Calculated properties

Calculations on YZn6Ga2 (space group P4/mmm) with r2SCAN yield a V/N of 16.3 Å³/atom.

Calculations on Cu3AuAl2 (space group C2/m) with r2SCAN yield a V/N of 13.5 Å³/atom.